Simulation summary

| Compound | Symmetry | System | Theory | Result |
|---|---|---|---|---|
| CoSiGe | F-43m | - | r2SCAN+rVV10 | volume 13.4 Å³/atom |
| tetragonal antiperovskite Li2HOCl | - | neutral V_Cl center, calculated in a cell of 40 atoms | r2SCAN+D3(BJ) | mean outward shift of the defect site's first shell of neighbours -0.074 Å; largest shift of a host atom 0.104 Å |
| hexagonal ordered Sc2Ga0.5Al0.5N(11-20) surface | P-6m2 | 6.4 Å thick film | r2SCAN | surface energy 1.53 J/m2 |
| monoclinic Li3H3N2 | Pm | neutral V_H center (site 1 of 2), calculated in a cell of 32 atoms | r2SCAN | calculated widest gap near the Fermi level 1.124 eV; calculated gap between filled and empty levels 0.860 eV |